Computed values

crystal  case  functional  remark  quadrupole coupling C_Q of ¹⁷O [MHz]  field-gradient asymmetry η
amorphous Ga-Zn-O with Ga:Zn = 2:1  O atom (bonded to 1 Ga and 2 Zn; 2.25 Å from the defect) at an O vacancy (charge +2; the missing O was bonded to 2 Ga and 2 Zn; nearest metals Ga at 2.1 Å, Zn at 2.2 Å, Ga at 2.4 Å, Ga at 3.5 Å and Zn at 3.5 Å)  r²SCAN  such values missed their lab check; a learned potential made the glass; includes a lasting rearrangement of the glass  6.46  0.33
amorphous In-Zn-O with In:Zn = 2:1  O atom (neighbours Zn at 1.96 Å (which has 4 O), In at 2.10 Å (6 O), In at 2.22 Å (5 O); 2.36 Å from the defect) at an O vacancy with one H 4.4 Å away (charge -1; as H on metal; the missing O was bonded to 2 In and 2 Zn; the metals nearest to the vacant site are In at 1.8 Å, In at 2.0 Å, Zn at 2.2 Å, Zn at 3.2 Å and In at 3.5 Å)  HSE06 on r²SCAN geometries  such values missed their lab check; a learned potential made the glass; the structure isn't a minimum in HSE06; it may ionize in a larger cell; metals trap two of the electrons, and in HSE06 such forms are almost never as stable as charge +1  5.03  0.55